compound & symmetry & case & method & V/N [Å³ per atom] \\
\hline
Pd$_{2}$Pt$_{7}$AuAg & Cm & +1% biaxial strain in the (010) plane & EAM (force field) & 15.2 \\
Ba$_{3}$BiO & Pm-3m & +1% biaxial strain in the (111) plane & PET-OMat-S (machine-learned potential) & 33.9 \\
Rb2O8IBr & I-4m2 & at 2.5 GPa & HSE06 & 18.0 \\
MgCdZnHgTe4 & Pmm2 & - & PBEsol & 32.3 \\